Computed values

Formula, Space group, Theory, Result
rhombohedral Ba2Pd6CuP, #166, r²SCAN, total solar absorptance of an opaque surface 47 %; visible transmittance T_vis at a film thickness of 10 nm 30 %; spectral width of the hyperbolic regime 0.00 eV; average interband ε₂ between 800 and 2500 nm 33
monoclinic CsRbGeSe2S, #12, r2SCAN+rVV10, mean Bader charge on cesium atoms 0.81 e; mean Bader charge on rubidium atoms 0.82 e; mean Bader charge on germanium atoms 1.19 e; mean Bader charge on selenium atoms -0.94 e; mean Bader charge on sulfur atoms -0.94 e